DFT results

At the r2SCAN+rVV10//rev-vdW-DF2 level, CH₃C(O)CHC(CH₂)O adsorbed on the Co(0001) surface (remark: the same calculation in rev-vdW-DF2 missed its lab check) shows a formation energy E_f with respect to gaseous CH₄, H₂O and H₂ of 4.95 eV. At the BEEF-vdW on rescaled rev-vdW-DF2 geometries level, a substitutional antimony impurity on a host site 2.2 Å below the stepped (211) face of rhodium (remark: the same calculation in rev-vdW-DF2 missed its lab check on pure metals) shows a substitutional incorporation energy (Sb source: gaseous SbH₃ minus 3/2 H₂, Rh sink: crystalline Rh) of -2.06 eV and an energy change on moving the impurity to this site from an equivalent site 4.5 Å below the surface of -0.38 eV. At the r2SCAN+rVV10 level, the band of the antisymmetric C-H stretch of CH3 bonded to N (mixed with the symmetric C-H stretch of CH3 bonded to C; 7 modes per cell) at the reacting site after the step O-H* + Hf(NEtMe)4 → O-Hf(NEtMe)3* + HNEtMe on amorphous SiO2 with 4.1 OH per nm² (1.5 nm² cell) (remark: one small patch, and a learned potential made the glass; the product may have lower forms) shows an average length of the bonds undergoing the stretching vibration of 1.097 angstrom, a Cartesian interatomic force constant along the bond of 28.5 eV/Å² and a relative contribution of the named vibration to the band of 80 %. At the r2SCAN+rVV10 level, a surface Zr atom (bonded to 6 O and H, and to C of the adsorbate; 1.5 Å below the adsorbate-free surface's top heavy atom) beside intact adsorbed Hf(NEtMe)4 on bare monoclinic ZrO2(-111) (coverage 0.75 per nm²) shows a smallest bonded Zr–O distance of 2.07 angstrom, a d_max(Zr–O) of 2.15 angstrom, a zirconium–hydrogen bond length of 2.28 angstrom and a Zr–C bond length to the adsorbate of 2.91 angstrom. At the PBE0-D3(BJ)//ωB97X-D3(BJ) level, gaseous ZnMe(OEt) (name: ethoxo(methyl)zinc) (remark: not checked against measurements; the ion is at best metastable) shows an AEA of -0.09 eV and a VDE (anion) of 0.78 eV. According to ωB97M-V//ωB97X-D3(BJ), the gas-phase dissociation Mg(thd)2⁻ → Mg(thd) + thd⁻ (thd: 2,2,6,6-tetramethyl-3,5-heptanedionato) (remark: not checked against measurements) has a fragmentation energy at 0 K of 2.95 eV. According to DFT (r2SCAN), a Zn atom (bonded to 4 O; 3.88 Å from the defect) at interstitial H (charge +1; as a hydroxyl; nearest metals In at 2.6 Å, In at 2.6 Å, In at 3.0 Å, Ga at 3.0 Å and Zn at 3.3 Å) in amorphous InGaZnO4 of low density (4.75 g/cm³) (remark: not checked against measurements; a learned potential made the glass; without the cell's charged background, about 0.2 eV higher per unit of positive charge; with the core hole its sign may differ) has a Zn 1s BE shift (initial state only) vs. mean Zn BE of the defect-free film of -0.05 eV and a defect-induced initial-state shift in the Zn 1s binding energy of the same atom of 0.31 eV. According to hybrid DFT (HSE06), sulfur at a substitutional site paired with hydrogen at an interstitial site in Si (net spin 0 μB at charge +1 and 1 μB at charge 0) (remark: depends on the cell's size) has a mass-weighted structural difference ΔQ = (Σ m_i ΔR_i²)^½ between charge states +1 and 0 of 0.54 amu^½ Å and a max. atomic displacement, +1/0 of 0.03 angstrom. According to r2SCAN ΔSCF on r2SCAN+rVV10 geometries, a C atom (in CH3; bonded to 3 H, and to Si of the surface) of reacted AlMe3 (split into C2H6Al (on Ge and Si) and CH3 (on Si)) on bare Si0.5Ge0.5(100), with buckled dimers (p(2×2)) (coverage 0.82 per nm²) (remark: its lab check passed, but had no case like this; one random arrangement of the alloy; other products may be lower) has a C 1s core-level binding energy (CLBE, from the surface's pre-adsorption vacuum level, aligned to one measured peak) of 288.84 eV. According to ωB97X-D3(BJ), the gas-phase abstraction Al(CH3)3 + CH3 → Al(CH2)(CH3)2 + CH4 has a change in entropy from reactants to products at 298 K and 1 bar of -0.6 J/(mol K) and a ΔZPE of reaction of 7.4 kJ mol⁻¹. According to r2SCAN on r2SCAN+rVV10 geometries, a surface Ru atom (bonded to O and 9 Ru, and to C and W of the adsorbate; 1.1 Å below the adsorbate-free surface's top heavy atom; one of 2 alike) beside reacted W(CO)6 (split into C5O5W (on Ru) and CO (on Ru)) on (2×2)-O_hcp/Ru(0001) at θ_O = 0.25 (coverage 0.99 per nm²) (remark: other products may be lower) has a ground-state Bader charge of Ru of 0.18 e and a q_Bader(Ru) with the core hole (hole charge included) of -0.12 e. At the ωB97M-V//ωB97X-D3(BJ) level, gaseous TiCl4 (name: titanium tetrachloride) shows a weight of Cl-centered 3p orbitals in the vertical-ionization hole orbital of 100 % and a √⟨r²⟩ of the orbital emptied upon vertical ionization of 2.3 angstrom. According to HISS, an O vacancy in amorphous In-Ga-Zn oxide (In:Ga:Zn = 2:1:1) (mean over samples, Fermi level at the conduction band minimum, against ½O2) (remark: a learned potential made the glass; not checked against measurements) has a site-minimum formation energy, charge +2 of 2.68 eV and a site-minimum formation energy, charge 0 of 2.70 eV. At the RPBE ΔSCF on r2SCAN+rVV10 geometries level, a Hf atom (in C11H13Hf; bonded to H and 11 C, and to 3 Mo of the surface) of reacted HfCp2Me2 (split into C11H13Hf (on Mo) and CH3 (on Mo)) on bare (110)-oriented molybdenum surface (coverage 0.89 per nm²) (remark: not checked against measurements; other products may be lower; less sure for a transition metal in a compound) shows a core-level Hf 4f7/2 binding-energy shift (relative to Hf bonded to 12 C in gaseous HfCp2Me2, after adding the adsorbate-free surface's work function) of -1.01 eV. According to rev-vdW-DF2, the conversion of RhCl₂* + H* to RhCl* + HCl* on the Si-terminated (011) slab of RhSi in the MnP structure (unit cell with b < a < c) (remark: this method missed its lab check; no saddle was found on the path) has a proposed-path barrier height with the reactants adsorbed far apart as the zero of energy of 0.90 eV. At the detailed balance with unit sticking on optB88-vdW//rev-vdW-DF2 level, CoCl2 adsorbed on Co/Si-terminated CoSi(100) (remark: the same calculation in rev-vdW-DF2 missed its lab check on binding energies) shows a log10 of the thermal desorption rate constant k_des in s⁻¹ at 200 °C of -22.3, a log10 of the thermal desorption rate constant k_des in s⁻¹ at 300 °C of -15.3 and a log10 of the thermal desorption rate constant k_des in s⁻¹ at 400 °C of -10.5.